Computed values

Crystal, Case, Theory, Remark, Length of the breaking Ni-N bond in the transition state [angstrom], "q_ads(TS), net Bader charge [e]", Zero-point energy correction to the forward activation energy [eV]
the reaction Ni(tmeda)Cl* → NiCl* + tmeda* on Ni/Si-terminated NiSi(010) (axes b < a < c), tmeda: tetramethylethylenediamine, rev-vdW-DF2, the saddle has no imaginary mode on a rigid slab; the surface itself rearranges, 2.29, -0.31, -0.02